Simulation summary

r²SCAN run on tantalum mononitride [P-6m2, #187], (10-10) cleavage through a layer of substitutional F on N sites, WC-type structure, 2.95 F per nm² or 1 per 4 primitive cells of the plane, neutral cell, cut between atomic planes 1.70 Å apart, with N outermost on one side and Ta on the other, with F in the crystal before cleaving (remark: r2SCAN probably overstates the clean faces' magnetism) finished: Bader charge on F = -0.86 e, d_min(F-Ta) = 2.302 Å, sheet-normal dilatation = 0.04 Å
r2SCAN on r2SCAN+rVV10 geometries run on fluorinated (-111) surface of monoclinic HfO2 with 18.3 F atoms per nm², surface F atom (bonded to Hf, and to Hf of the adsorbate; 0.4 Å above the adsorbate-free surface's top heavy atom) beside intact adsorbed Hf(NEtMe)4, areal coverage of 0.76 per square nanometer (remark: the surface is metastable, as it has a lower form; a bond of the surface opens) finished: Bader effective charge of fluorine in the ground state = -0.74 e, final-state Bader charge of F, including the core-hole charge = -0.01 e
r2SCAN on r2SCAN+rVV10 geometries run on hydroxyl-terminated hexagonal La2O3(0001) with a surface OH density of 10.0 nm⁻², F atom (bonded to 3 La of the surface) of reacted ClF3 (split into ClF2 (on La) and F (on La)), areal coverage of 0.83 per square nanometer (remark: one of several forms of this termination; the surface is metastable, as it has a lower form; other products may be lower; a little less sure, as it converged slowly) finished: final-state Bader charge of F, including the core-hole charge = -0.04 e, gain in QTAIM electron population of the adsorbate due to the core hole (exaggerates the charge transfer) = 0.20
r2SCAN on r2SCAN+rVV10 geometries run on (101)-oriented α-cristobalite SiO2 with surface concentrations of 2.4 × 10¹⁴ OSi(CH3)3/cm² and 2.4 × 10¹⁴ OH/cm², F atom (bonded to Ta; accepting an H bond from O; one of 4 alike) of intact adsorbed TaF5, areal coverage of 0.61 per square nanometer (remark: one of several forms of this termination) finished: Bader effective charge of fluorine in the ground state = -0.68 e, final-state Bader charge of F, including the core-hole charge = 0.03 e, gain in QTAIM electron population of the adsorbate due to the core hole (exaggerates the charge transfer) = 0.10, spread of the F 1s initial-state shifts across like atoms (highest minus lowest) = 0.19 eV
r2SCAN on r2SCAN+rVV10 geometries run on (2×1)-reconstructed Si0.5Ge0.5(100) with each dimer atom capped by a single Cl, F atom (bonded to Si and Ge of the surface) of reacted XeF2 (split into Xe (with no bond to the surface), F (on Ge and Si) and F (on Si)), areal coverage of 0.82 per square nanometer (remark: one random arrangement of the alloy; other products may be lower) finished: Bader effective charge of fluorine in the ground state = -0.85 e, final-state Bader charge of F, including the core-hole charge = -0.11 e, gain in QTAIM electron population of the adsorbate due to the core hole (exaggerates the charge transfer) = 0.24
r2SCAN on r2SCAN+rVV10 geometries run on OH/NH-terminated β-Si3N4(0001) with 6.0 OH nm⁻² and 6.0 NH nm⁻², F atom (bonded to W; one of 5 alike) of intact adsorbed WF6, areal coverage of 0.67 per square nanometer (remark: the surface is metastable, as it has a lower form; a bond of the surface opens) finished: Bader effective charge of fluorine in the ground state = -0.62 e, spread of the F 1s initial-state shifts across like atoms (highest minus lowest) = 0.38 eV
r²SCAN run on cubic yttria [Ia-3, #206], F-Ca pair (FO–CaY), charge 0, on the Y site with 6 O at 2.28 Å, atom: F with 3 Y at 2.33 to 2.46 Å, 1 Ca at 2.43 Å and 4 O at 2.86 to 2.99 Å, part of the defect finished: ground-state partial charge on fluorine from Bader analysis = -0.86 e
r2SCAN on r2SCAN+rVV10 geometries run on fluorinated wurtzite-phase ZnO(10-10) carrying 11.9 F/nm², surface F atom (bonded to 3 Zn; 3.0 Å below the adsorbate-free surface's top heavy atom; one of 2 alike) beside reacted HCl (split into Cl (on Zn) and H (on O)), areal coverage of 0.75 per square nanometer (remark: the surface is metastable, as it has a lower form; other products may be lower) finished: Bader effective charge of fluorine in the ground state = -0.79 e, final-state Bader charge of F, including the core-hole charge = -0.07 e, spread of the F 1s initial-state shifts across like atoms (highest minus lowest) = 0.17 eV
r2SCAN on r2SCAN+rVV10 geometries run on hydroxylated rutile SnO2(110), 4.7 OH_t and 4.7 OH_b per nm², F atom (in C2F3O2; bonded to C; one of 3 alike) of the adsorbed product of the step OH* + CF3COOH → O2CCF3* + H2O, areal coverage of 0.78 per square nanometer (remark: the product may have lower forms) finished: Bader effective charge of fluorine in the ground state = -0.66 e, final-state Bader charge of F, including the core-hole charge = 0.07 e, gain in QTAIM electron population of the adsorbate due to the core hole (exaggerates the charge transfer) = 0.11
r²SCAN run on N5Ta4 [I4/m, #87], F bound to the N vacancy, most favorable of the nonequivalent N sites, F surrounded by 4 Ta and 12 N atoms finished: Bader charge on F = -0.83 e, QTAIM atomic basin volume of F = 12.0 Å3
r²SCAN run on rhenium [P63/mmc, #194], interstitial F (F_i), F at its preferred site, with 4 Re in its coordination shell finished: Bader charge on F = -0.76 e, QTAIM atomic basin volume of F = 6.9 Å3
r2SCAN on r2SCAN+rVV10 geometries run on In0.5Ga0.5As(110) (clean surface), F atom (bonded to In of the surface) of reacted SF6 (split into F3S (with no bond to the surface), F (on In), F (on As) and F (on Ga)), areal coverage of 0.69 per square nanometer (remark: the alloy is an ordered stand-in; other products may be lower) finished: Bader effective charge of fluorine in the ground state = -0.70 e, final-state Bader charge of F, including the core-hole charge = -0.02 e, gain in QTAIM electron population of the adsorbate due to the core hole (exaggerates the charge transfer) = 0.19